According to mBEEF, IrCo3Pt (R3m) has a D(E) averaged from about 0.2 eV below to about 0.2 eV above EF of 0.973 states/eV per atom, an electron spin polarization in an energy window around EF of -45.71 % and a maximum site-projected spin moment of 2.009 Bohr magnetons.